Calculated properties

We ran GGA-PBEsol on TaNb7Mo4 (I4/mmm) and found that its density of states within about 0.4 eV of the Fermi energy is 0.931 states/eV per atom, its max. Γ phonon freq. (computed cell) is 251.7 1/cm and its mixing enthalpy with respect to P4/mmm Ta2Mo and P4/mmm Nb2Mo is 4.497 meV per atom. When monoclinic ordered GaSn0.5Ge0.5Se (Cm, no. 8) is calculated with optB86b-vdW (remark: doubtful: it includes the strain energy of another functional's geometry), the mixing enthalpy with respect to R-3m GaGeSe and R-3m GaSnSe is 0.691 meV per atom.